Computed values

Cl atom loss from gaseous PHCl2 to form PHCl by ωB97M-V//ωB97X-D3(BJ) (remark: not checked against measurements) -> bond dissociation energy (BDE) at 0 K 3.38 eV
Br atom loss from gaseous SOBr to form SO by r2SCAN-D4//ωB97X-D3(BJ) (remark: not checked against measurements) -> bond dissociation energy (BDE) at 0 K 1.96 eV
the gas-phase dissociation ScCl3(PH3) → ScCl3 + PH3 by CCSD(T)//ωB97X-D3(BJ) (remark: not checked against measurements) -> bond dissociation energy (BDE) at 0 K 0.96 eV
gas-phase dissociation Zr(NMe2)3 → Zr(NMe2)2 + NMe2 by PBE0-D3(BJ)//ωB97X-D3(BJ) (remark: not checked against measurements; a ground state's spin is unsure) -> bond dissociation energy (BDE) at 0 K 3.79 eV
the gas-phase dissociation PhNO2 → Ph + NO2, parent molecule: nitrobenzene by CCSD(T)//ωB97X-D3(BJ) (remark: not checked against measurements) -> bond dissociation energy (BDE) at 0 K 3.15 eV
F atom loss from gaseous CoF(CO)2 to form Co(CO)2 by ωB97M-V//ωB97X-D3(BJ) (remark: not checked against measurements; the double hybrid and the other functionals disagree) -> bond dissociation energy (BDE) at 0 K 4.69 eV
gas-phase dissociation In(OMe)2 → In(OMe) + OCH3 by B2GP-PLYP-D3(BJ)//ωB97X-D3(BJ) (remark: not checked against measurements) -> bond dissociation energy (BDE) at 0 K 1.09 eV
removal of SiCl3 from gaseous (SiCl3)2O to leave SiCl3O, parent molecule: hexachlorodisiloxane by ωB97M-V//ωB97X-D3(BJ) (remark: not checked against measurements) -> bond dissociation energy (BDE) at 0 K 5.94 eV
O atom loss from gaseous CO2 to form CO by B2GP-PLYP-D3(BJ)//ωB97X-D3(BJ) (remark: not checked against measurements) -> bond dissociation energy (BDE) at 0 K 5.48 eV
gas-phase dissociation 4-CF3C6H4NH2 → C7H5F3N (SMILES [NH]c1ccc(C(F)(F)F)cc1) + H, parent molecule: 4-(trifluoromethyl)aniline by PBE0-D3(BJ)//ωB97X-D3(BJ) (remark: not checked against measurements) -> bond dissociation energy (BDE) at 0 K 3.88 eV
gas-phase dissociation Si(SiMe3)F3 → SiF3 + SiMe3 by ωB97M-V//ωB97X-D3(BJ) (remark: not checked against measurements) -> bond dissociation energy (BDE) at 0 K 3.84 eV
gas-phase dissociation MoCl4(OtBu) → MoCl4 + OtBu by B2GP-PLYP-D3(BJ)//ωB97X-D3(BJ) (remark: not checked against measurements) -> bond dissociation energy (BDE) at 0 K 2.83 eV